Computed values

According to LDA on r2SCAN+rVV10 geometries, a slab model of the orthorhombic Pca21 ZrO2 (011) surface (free-standing, 8 cation layers) (polarization along c, 1 oxygen ion(s) per 38 Å² cell shifted from the negative face to the positive face) (remark: not checked against measurements; includes the effect of the field from its faces' net charge; the bare film is only metastable; it may have no barrier to the lower form; only metastable) has an energy change from the bare film (per pair of charges put on the faces, negative if favorable) of 0.197 eV. At the LAK on r2SCAN geometries level, Ge-doped Zn2SnO4 (P4122) with 6.25% of the Sn sites substituted (7.7×10²⁰ cm⁻³) (periodically doped with neutral impurities, r2SCAN cell parameters from before doping, excluding SOC) (remark: not checked against measurements) shows a shift of the valence band edge on doping (aligned at the host's cores) of 0.005 eV, a spectral weight kept by the valence band edge of 99 %, a share of the valence band edge on Ge of 0.0 %, a shift of the conduction band edge on doping (aligned at the host's cores) of -0.013 eV, a spectral weight kept by the conduction band edge of 100 % and a share of the conduction band edge on Ge of 1.5 %. According to r2SCAN+rVV10//rev-vdW-DF2, SiHCl3 adsorbed on Si-terminated MnP-type RhSi(011) (axes b < a < c) precovered with 3.8 PF3 per nm² (1.58 nm² surface supercell) (remark: the same calculation in rev-vdW-DF2 missed its lab check on clean surfaces) has an adsorption energy (negative if bound) of -0.47 eV. According to PBEsol ΔSCF on r2SCAN+rVV10 geometries, a C atom (bonded to 3 H and C) of intact adsorbed acetic acid on bare In0.5Ga0.5As(110) (coverage 0.69 per nm²) (remark: its lab check passed, but had no case like this; the alloy is an ordered stand-in) has a core-level C 1s binding energy (from the vacuum level of the adsorbate-free surface, calibrated to one measured line) of 290.63 eV. According to r2SCAN+rVV10, the ligand transfer F* + SiCl(CH3)3 → Cl* + SiF(CH3)3, which hands Cl to a top Si atom (originally bonded to 3 N and 1 F) on β-phase Si3N4(0001) with surface densities of 6.0 nm⁻² for fluorine and 6.0 nm⁻² for NH (surface unit cell of 1.50 nm²) has a Cl-Si distance at the transition state (a bond that the reaction forms) of 2.34 Å, a Si-F distance at the transition state (a bond that the reaction forms) of 1.77 Å, a Si-Cl distance at the transition state (a bond that the reaction breaks) of 2.72 Å, a F-Si distance at the transition state (a bond that the reaction breaks) of 2.01 Å and a lower bound on the transition state's imaginary frequency of 98 cm-1. According to HSE06 ΔSCF, a Si atom (bonded to 4 O at 1.61 to 1.62 Å; 3.6 Å from the defect's centre; 3.3 Å into the amorphous SiO2 from the other interface) at interstitial C (charge 0; 4.7 Å into the amorphous SiO2 from the interface) in a stack of SiO2 on (11-20) 4H-SiC (remark: atoms' shifts narrowly missed their lab check; one small model of the interface; the frozen core made Si's shifts 12% too large in test molecules; includes this model's interface dipole) has a core-level Si 2p binding-energy shift (relative to the mean line inside the 4H-SiC without the defect) of 2.48 eV. According to optB88-vdW//rev-vdW-DF2, the reaction Al(CH3CH(CH2)CH3)2* + ZrCpCl3* → Al(CH3CH(CH2)CH3)2Cl* + ZrCpCl2* on Al-terminated D023-ZrAl3(110) (remark: this method puts whole depositions too far uphill) has a reaction energy (each species adsorbed separately) of -0.37 eV. According to rev-vdW-DF2, the reaction Mo(CH2CHCH2)Cp(CO)2* + O* → Mo(CH2CHCH2)Cp(CO)* + CO2* on Mo(321) (remark: the barrier may be too low, as DFT didn't follow the whole path) has a Mo-C distance in the transition state (breaking bond) of 3.62 Å, a C-O distance in the transition state (forming bond) of 1.58 Å, a magnitude of the transition state's imaginary frequency (rigid slab) of 324 cm-1, a net Bader charge on the adsorbate in the transition state of -3.64 e and a zero-point correction to the forward barrier of 0.00 eV. At the PBEsol + defect scattering theory level, H at a vacancy of Cu near Cu on Al's site in CuAl [C2/m] (replacing one 4i Al atom whose nearest neighbor is Cu at 2.43 Å, cell with β = 125°) (remark: not checked against measurements) shows a residual resistivity in the dilute limit (averaged over directions) of 7.39 μΩ cm per at.%. According to r2SCAN+rVV10, the band of the O-H stretch of hydrogen-bonded OH bonded to Si (2 modes per cell) at the reacting site before the step B-O-H* + HfCl4 → B-O-HfCl3* + HCl (earlier: BCl3 binds at O-H and loses Cl as HCl, then H2O replaces the grafted group's Cl with OH, releasing HCl (twice)) on α-cristobalite SiO2(101) with 4.9 single silanols per nm² (1.6 nm² cell) (remark: such values missed their lab check in r2SCAN+rVV10) has a harmonic wavenumber (intensity-weighted mean) of 3577 cm-1 and a harmonic wavenumber with D in place of H of 2609 cm-1. According to LAK on r2SCAN geometries, a Ga atom (bonded to 4 O; 3.96 Å from the defect) at interstitial H (charge -1; as H on metal; nearest metals Ga at 1.6 Å, In at 2.0 Å, In at 3.3 Å, Ga at 3.4 Å and Ga at 3.5 Å) in amorphous oxide of In and Ga in the atomic ratio 1:5 (remark: such values missed their lab check; a learned potential made the glass; usually not the lowest form at this charge) has a quadrupole coupling C_Q of ⁷¹Ga of 28.0 MHz. At the HISS + transition-state theory with r2SCAN prefactors level, O vacancy in amorphous In–Ti–O with a cation ratio In:Ti of 5:1 (site-averaged value) (remark: a learned potential made the glass; not checked against measurements) shows a log10 of the lowest-barrier hop's rate per second (charge +2, the vacancy moves, at 100 °C) of 5.0 and a log10 of the lowest-barrier hop's rate per second (charge +2, the vacancy moves, at 250 °C) of 7.2. At the LAK on r2SCAN geometries level, an O atom (bonded to 3 Ga; 3.43 Å from the defect) at an O vacancy holding one H (charge -1; as H on metal; the missing O was bonded to 3 Ga; nearest metals Ga at 1.5 Å, Ga at 1.8 Å, Ga at 2.2 Å, Ga at 3.3 Å and Ga at 3.4 Å) in am-Ga2O3 (remark: such values missed their lab check; a learned potential made the glass; metals trap two of the electrons) shows a quadrupole coupling C_Q of ¹⁷O of 5.09 MHz. At the r2SCAN+rVV10 level, an unsupported (211) nanosheet comprising 5 cationic layers of antipolar Pbca-HfO2 (each surface loses 4 O per 89 Å² cell and gains 2 F per O lost, hkl referred to a 10.0 × 5.2 × 5.0 Å cell) (remark: the same calculation in HSE06 missed its lab check; the k-mesh can miss a band edge) shows an ionisation energy (from the bulk band edge, mean of both faces) of 8.37 eV. At the PBEsol ΔSCF on r2SCAN+rVV10 geometries level, an N atom (in C8H24N4Ta; bonded to 2 C and Ta; one of 2 alike) of reacted Ta(NMe2)5 (split into C8H24N4Ta (on Al and O) and C2H6N (on Al)) on bare α-Al2O3(0001) (coverage 0.73 per nm²) (remark: not checked against measurements; other products may be lower) shows a core-level N 1s binding-energy shift (relative to N bonded to 2 C and Ta in gaseous Ta(NMe2)5, a mean over 5 such atoms) of 0.98 eV. At the HSE level, the point defect Al(Ge) in rutile germanium oxide (total magnetic moment 1 μB for q = 0 and 0 μB for q = -1) shows a mass-weighted displacement ΔQ between the charge states (0/-1) of 2.08 amu^½ Å and a largest displacement of an atom between the charge states (0/-1) of 0.17 Å.